{"compound": "HfSSe3Sn", "space_group": "P1", "method": "DFT (PBEsol)", "mixing enthalpy with respect to Pc HfSnS4 and Pc HfSnSe4 [meV/atom]": 8.895}